The band of the O-H stretch of OH bonded to Hf (one mode per cell) at the reacting site after the step Hf-O-H* + ZrCl4 → Hf-O-ZrCl3* + HCl (earlier: HfCl4 binds at O-H and loses Cl as HCl, then H2O replaces the grafted group's Cl with OH, releasing HCl (three times)) on α-cristobalite SiO2(101) with 4.9 single silanols per nm² (1.6 nm² cell) was studied in r²SCAN+rVV10 (remark: the product may have lower forms), where its average interatomic distance in the bonds that stretch equals 0.958 angstrom and its Cartesian force constant of the bonded pair projected onto the bond axis equals 51.3 eV/Å².